Calculated properties

We ran PBEsol+SOC on CaNiO2 (P4/mmm) (at 12 GPa) and found that its calculated energy gap is 0.0 eV.